Calculated properties

a dangling bond on a Si atom back-bonded to two Si atoms and one O atom near the HfO<sub>2</sub>/SiO<sub>2</sub>/Si(001) interface (model 2) (0.5 Å into the Si from interface 1, the upper (001) face of Si against SiO2, total charge 0, reaction: Si• + HF → Si-F + H) was studied in r²SCAN+rVV10 (remark: one path at one site in one model; not checked against measurements), where its ΔE<sub>rxn</sub> (separated reactants → separated products) equals -0.40 eV.